Computed values

1. tetragonal TiPtO4 [I41md, No. 109], F_O (next to 2 Pt and 1 Ti), site fraction 1/24: DFT-PBEsol ΔE_sub 0.1 eV
2. tetragonal Pt9Pd2Sb [P4/mmm, No. 123], Au_Pd, site fraction 1/8: hybrid DFT (HSE06) density of states N(E) averaged over approximately E_F ± 0.4 eV 0.810 states/eV per atom
3. tetragonal SrAl2Te4 [P4/nbm, No. 125], Pb_Al (site 2 of 2), site fraction 1/8: DFT-PBEsol ΔE_sub 1.3 eV
4. hexagonal HfMn2O3 [P-62c, No. 190]: PET-OMat-S (machine-learned potential) mean atomic volume 12 Å3/atom
5. hexagonal LaPdGa(10-10) slab [P-62m, No. 189], 18.6 Å thin film: MS-B86bl density of states N(E) averaged over approximately E_F ± 0.2 eV 0.682 states/eV per atom
6. BaLa2ZnO5 [I4/mcm], Sr substituting for Ba, 1 in 4: DFT (LDA) (remark: doubtful: it includes the strain energy of another functional's geometry) ΔE_sub 0.3 eV
7. trigonal Hf3Sn2S7Se3 [P3m1, No. 156], P_Se (site 3 of 3), site fraction 1/9: rVV10 ΔE_sub 1.5 eV
8. BaMgIn3 [I-4m2], (100) surface, 4.8 Å film: DFT (r2SCAN) density of states N(E) averaged over approximately E_F ± 0.2 eV 0.423 states/eV per atom
9. hexagonal LaFe2Ga9 [P6/mmm, No. 191], neutral Ga_i, 24-atom supercell: DFT-PBEsol density of states N(E) averaged over approximately E_F ± 0.4 eV 0.365 states/eV per atom
10. BaMg7Al5 [Cm]: DFT (r2SCAN) unit-cell parameter a 11.50 Å, lattice parameter b 9.918 Å, c-axis lattice parameter 5.694 Å
11. Cd6ZnS7 [F222], Hg substituting for Cd (site 1 of 3), 1 in 12: DFT (r2SCAN) unit-cell parameter a 5.789 Å, lattice parameter b 5.791 Å, c-axis lattice parameter 40.96 Å, average nearest-neighbor distance at the 4-coordinate dopant site 2.562 Å, ΔV/V (per-atom volumes) 0.180 %
12. K3H2F [Immm]: hybrid DFT (HSE06) unit-cell parameter a 3.922 Å, lattice parameter b 5.544 Å, c-axis lattice parameter 11.80 Å
13. chalcopyrite Ga0.5Al0.5As [I-42d, No. 122], neutral Ga_As, 40-atom supercell: r2SCAN+D4 total magnetic moment per cell 2 μB, max. atomic spin moment m_s 0.273 μB
14. Sc3Zn2Ga [P-3m1], neutral N interstitial, 36-atom cell: r2SCAN+SOC density of states N(E) averaged over approximately E_F ± 0.4 eV 0.600 states/eV per atom
15. rhombohedral HfTa2MoC3(11-20) slab [R3m, No. 160], 6.2 Å thin film: DFT-PBEsol surface energy 3.5 J m⁻²
16. monoclinic Sr3Ag8In3 [C2/m, No. 12], Sn_In (next to 6 Ag and 2 In), site fraction 1/6: r2SCAN+D3(BJ) (remark: doubtful: it includes the strain energy of another functional's geometry) ΔE_sub 0.1 eV
17. cubic VRh3 [Pm-3m, No. 221], Ta_V, site fraction 1/8: DFT (r2SCAN) density of states N(E) averaged over approximately E_F ± 0.4 eV 0.656 states/eV per atom
18. rhombohedral Li2TlAsI6 [R-3, No. 148]: MS2 calculated smallest valence-to-conduction band gap at the same k-point 2.210 eV
19. tetragonal Co2HfSi2 [I4/mmm, No. 139]: SG4 density of states N(E) averaged over approximately E_F ± 0.4 eV 0.544 states/eV per atom
20. TiV2Ge2 [P4/mbm]: DFT (r2SCAN) mean atomic volume 15 Å3/atom
21. tetragonal Ti3Ge2(100) slab [P4/mbm, No. 127], 13.5 Å thin film: DFT (r2SCAN) work function Φ 3.9 eV
22. trigonal Pt3Ag2(10-10) slab [P-3m1, No. 164], 9.5 Å thin film: DFT (r2SCAN) work function Φ 4.8 eV
23. PbCd2Se3 [C2/c], (010) surface, 18.5 Å film: hybrid DFT (HSE06) calculated smallest valence-to-conduction band gap at the same k-point 1.294 eV
24. hexagonal GST-147, Mn_Ge, site fraction 1/4: Hartree-Fock total magnetic moment per cell 5 μB, max. atomic spin moment m_s 4.729 μB